formula & space group & theory & m_e* [m_0] \\
\hline
Ga3Al3P5As & P3m1, #156 & rSCAN & 0.32 \\